Zr3ScCd4 (I4mm) | HSE06 | bulk modulus: 79 GPa